First-principles data

a free-standing (001) film of 6 cation layers cut from polar orthorhombic (Pca21) ZrO2 (polar axis c, 1×2 cell, with 2 × (OH⁻ added on the positive face and H⁺ added on the negative face), doped with 1 Ca for Zr and 1 O vacancy per 53 Å² cell, dopants in the outermost cation layer at the polarization's negative face) was studied in one-shot HSE06 on r2SCAN+rVV10 orbitals and geometries (remark: not checked against measurements; includes a lasting rearrangement of the host), where its ΔE_sol per Ca, B1 CaO → m-ZrO2 equals -0.927 eV per Ca.